Crystal, Symmetry, Case, Functional, Remark, Result
NdAlH6, R-3m, -, PBEsol+SOC, -, largest atomic spin magnetic moment 2.812 Bohr magnetons; maximum absolute site-resolved orbital moment m_orb 2.610 Bohr magnetons
FePdP, P4/nmm, "(100) surface, 7.2 Å film", GGA-PBEsol, -, DOS near EF (about ±0.2 eV) 0.849 states/eV per atom; largest atomic spin magnetic moment 1.584 Bohr magnetons
CaZrO3, R-3, "(10-11) surface, 9.2 Å film", HSE06 hybrid DFT, -, surface formation energy 1.27 J/m^2
Ta2MoN3, P-6m2, -, PET-OMat-S (machine-learned potential), -, lowest zone-center optical phonon frequency (negative if imaginary) 111.3 1/cm
Li6AsPS2Se6, Cm, -, r2SCAN meta-GGA, -, volume per atom 22.4 Å³ per atom
CdHgZn3S5, Pm, -, DFT-LDA, doubtful: it includes the strain energy of another functional's geometry, formation energy -0.70 eV per atom
Sr2Ga3, Cmcm, "neutral point defect v_{Ga} (site 2 of 3), supercell of 50 atoms, under strontium-rich conditions", r²SCAN+SOC, doubtful: it includes the strain energy of another functional's geometry, formation energy E_f 0.77 eV
Ti2NbCo6Al3, Pmm2, -, GAM, -, DOS near EF (about ±0.4 eV) 0.823 states/eV per atom